Simulation summary

surface-hydroxylated m-HfO2(-111) (2.3 OH_t and 2.3 OH_br per nm²), O atom (in C8H19N2OW; bonded to H and W, and to Hf of the surface) of the adsorbed product of the step O-W(NtBu)2(NMe2)* + H2O → O-W(NtBu)2(OH)* + HNMe2 (earlier: W(NtBu)2(NMe2)2 binds at O-H and loses NMe2 as HNMe2), adsorption density 0.76 nm⁻² by PBEsol ΔSCF on r2SCAN+rVV10 geometries (remark: its lab check passed, but had no case like this; the product may have lower forms) => E_B(O 1s) (adsorbate-free surface E_vac = 0, calibrated to one experimental line) 537.53 eV, O 1s relative binding energy (substrate line set to zero) 2.18 eV